Computed values

1. Ta2NiPdAl2 (space group C2/m): r²SCAN (remark: without LO-TO splitting) highest zone-center phonon frequency 513 cm-1
2. ScFeB2O6 (space group R-3, rhombohedral): r²SCAN (remark: not the ground state; without LO-TO splitting) highest zone-center phonon frequency 1226 cm-1
3. CsLi2Sb (space group Fm-3m, cubic): HSE06 (remark: without LO-TO splitting) highest zone-center phonon frequency 188 cm-1
4. ilmenite-type NaMnCl3: r²SCAN (remark: without LO-TO splitting) highest zone-center phonon frequency 242 cm-1
5. alpha-AuO2F6, under 1 GPa pressure: r2SCAN+D3(BJ) (remark: without LO-TO splitting) highest zone-center phonon frequency 1818 cm-1
6. RbY2InS4 (space group P-6m2, hexagonal), (11-20) plane strained biaxially by +2%: r²SCAN (remark: without LO-TO splitting) highest zone-center phonon frequency 307 cm-1
7. CsMg4PAs2 (space group P4/mmm, tetragonal), (100) plane strained biaxially by -2%: HSE06 (remark: without LO-TO splitting) highest zone-center phonon frequency 330 cm-1
8. WIrTiAl (space group F-43m, cubic): optB88-vdW (remark: without LO-TO splitting) highest zone-center phonon frequency 308 cm-1
9. YScAl2O6 (space group R-3, rhombohedral): r²SCAN (remark: without LO-TO splitting) highest zone-center phonon frequency 699 cm-1
10. K2PdH2 (space group I4/mmm): LDA (remark: without LO-TO splitting) highest zone-center phonon frequency 1746 cm-1
11. Ta2V2GeSi (space group P4mm, tetragonal): HSE06 (remark: without LO-TO splitting) highest zone-center phonon frequency 433 cm-1
12. RhPt2Zn (space group Cmmm, orthorhombic): PET-OMat-S (machine-learned potential) (remark: without LO-TO splitting) highest zone-center phonon frequency 212 cm-1
13. CsYTe2 (space group R3m, rhombohedral): PBEsol (remark: without LO-TO splitting) highest zone-center phonon frequency 178 cm-1
14. Cs2KInBr4 (space group P2/m, monoclinic): PBEsol (remark: without LO-TO splitting) highest zone-center phonon frequency 111 cm-1
15. Ti2Cr (space group Cmcm, orthorhombic): r²SCAN (remark: without LO-TO splitting) highest zone-center phonon frequency 282 cm-1
16. LaPtAlSi2 (space group I4mm, tetragonal): PET-OMat-S (machine-learned potential) (remark: without LO-TO splitting) highest zone-center phonon frequency 347 cm-1